## Ti2Ir13Rh (Amm2), far pair
r²SCAN results
density of states N(E) averaged over approximately EF ± 0.4 eV: 0.724 states/eV per atom
E(pair) − E(isolated defects): 0.077 eV

## Mg3RuPd2Sn3 (P-62m)
r²SCAN results
density of states N(E) averaged over approximately EF ± 0.4 eV: 0.401 states/eV per atom

## Chevrel-phase Mo6YSe8, neutral vacant Mo site (Va(Mo)), supercell of 30 atoms
r²SCAN results
remark: doubtful: the average over energy may be far from the value at the Fermi level itself, and can even change the other way
density of states N(E) averaged over approximately EF ± 0.4 eV: 0.292 states/eV per atom

## MoTi2Zr (P4/mmm), W incorporated on the Ti sublattice (W(Ti)), on 1 of 16 sublattice sites
AM05 results
density of states N(E) averaged over approximately EF ± 0.4 eV: 1.383 states/eV per atom

## tetragonal U3Si, Ge incorporated on the Si sublattice (Ge(Si)), 12.5% Ge-doped
r²SCAN+SOC results
density of states N(E) averaged over approximately EF ± 0.4 eV: 2.000 states/eV per atom

## Bi2Pt3Se2 (I213)
optB88-vdW results
density of states N(E) averaged over approximately EF ± 0.4 eV: 0.263 states/eV per atom

## IrLa3O7 (Cmcm)
GGA-PBEsol results
density of states N(E) averaged over approximately EF ± 0.4 eV: 0.404 states/eV per atom
near-EF spin polarization: -36.93 %
largest single-site spin moment (m_max): 0.837 Bohr magnetons

## CaSrF2 (R-3m)
HSE06 results
remark: doubtful: the average over energy may be far from the value at the Fermi level itself, and can even change the other way
density of states N(E) averaged over approximately EF ± 0.4 eV: 0.233 states/eV per atom

## Ge7Si4C (Cm), neutral vacant Ge site (Va(Ge)) (site 2 of 7), supercell of 36 atoms
GGA-PBEsol results
density of states N(E) averaged over approximately EF ± 0.4 eV: 0.152 states/eV per atom

## NaMo6Se8 (R-3)
HSE06 results
density of states N(E) averaged over approximately EF ± 0.4 eV: 0.348 states/eV per atom

## Al7Cu4Co3 (P4/mmm), Zn incorporated on the Al sublattice (Zn(Al)) (site 1 of 4), 7.14% Zn-doped
r²SCAN results
density of states N(E) averaged over approximately EF ± 0.4 eV: 0.255 states/eV per atom
near-EF spin polarization: 17.33 %
largest single-site spin moment (m_max): 0.854 Bohr magnetons

## TiZr4Hf3N8 (P3m1), C incorporated on the N sublattice (C(N)) (site 2 of 8), 12.5% C-doped
LDA (VWN) results
density of states N(E) averaged over approximately EF ± 0.4 eV: 0.266 states/eV per atom